Simulation summary

r2SCAN+U+rVV10 run on Bi₂F₈Ni [C2/m] (remark: has imaginary modes) finished: min. phonon freq. (imag. as negative) = -14 cm-1, maximum phonon frequency = 481 cm-1, zone-center wavenumber ν_LO of the highest longitudinal mode = 481 cm-1
DFT (r2SCAN) run on Eu2TiO5 [Pnma], at 600 K finished: 50% thermal conductivity accumulation frequency at 100 nm grain size = 66 cm-1, 90% thermal conductivity accumulation frequency at 100 nm grain size = 290 cm-1
hybrid DFT (HSE06) run on CuSnTm [P6₃/mmc], electron carriers finished: Seebeck coefficient (1e+18 cm⁻³ doping, 600 K) = -4 μV K⁻¹, Seebeck coefficient (1e+19 cm⁻³ doping, 600 K) = -4 μV K⁻¹, Seebeck coefficient (1e+20 cm⁻³ doping, 600 K) = -4 μV K⁻¹, Seebeck coefficient (1e+21 cm⁻³ doping, 600 K) = -4 μV K⁻¹
r2SCAN+rVV10 run on AlPSSe₃ [P1], for T = 600 K finished: grain-interior phonon thermal conductivity parallel to a at 100 nm grain size = 1.5 W m-1 K-1, κ_L ∥ b (within one 100 nm grain) = 1.5 W m-1 K-1, lattice thermal conductivity along the c axis within a single 100 nm grain = 1.7 W m-1 K-1
DFT (r2SCAN) run on monoclinic C₅Nb₆ [C2/m] (remark: without LO-TO splitting) finished: ω_max(Γ) = 695 cm-1
DFT (r2SCAN) run on MgCdSe2 [Cm] finished: powder SHG coefficient = 10.7 pm/V, largest second-harmonic generation d coefficient for all-parallel polarisations = 15.0 pm/V, Miller δ = 0.148 pm/V
HSE06 + spin-orbit coupling run on As₂F₁₂Pd [P1̄], electron carriers (remark: The electrons are so heavy that they may hop rather than move in bands, which the calculation assumes) finished: Seebeck coefficient (1e+18 cm⁻³ doping, 300 K) = -754 μV K⁻¹, Seebeck coefficient (1e+19 cm⁻³ doping, 300 K) = -555 μV K⁻¹, Seebeck coefficient (1e+20 cm⁻³ doping, 300 K) = -356 μV K⁻¹, Seebeck coefficient (1e+21 cm⁻³ doping, 300 K) = -155 μV K⁻¹
DFT (r2SCAN) run on CrEuO₄ [I4₁/amd], for T = 600 K finished: wavenumber below which vibrational modes carry 50% of the heat current = 51 cm-1, wavenumber below which vibrational modes carry 90% of the heat current = 108 cm-1